| formula | space group | case | theory | remark | E_surf [J/m2] |
|---|---|---|---|---|---|
| cubic Ba2MgIrO6 | Fm-3m | (100) face | r2SCAN meta-GGA | may be polar | 1.28 |